formula & case & theory & remark & thermodynamic charge transition level ε(+1/0) referenced to the Al₀.₂₅Ga₀.₇₅N valence band maximum [eV] & thermodynamic charge transition level ε(0/-1) referenced to the Al₀.₂₅Ga₀.₇₅N valence band maximum [eV] \\
\hline
twofold-coordinated N with a dangling bond (bonded to two Si) near Si₃N₄/Al₀.₂₅Ga₀.₇₅N interfaces on polar Al₀.₂₅Ga₀.₇₅N faces & 5.3 Å into a-Si₃N₄ from interface 1, where Si₃N₄ meets the metal-polar (0001) face of Al₀.₂₅Ga₀.₇₅N & TASK & one site in one model; the same calculation in HSE06 missed its lab check & 0.98 & 1.54 \\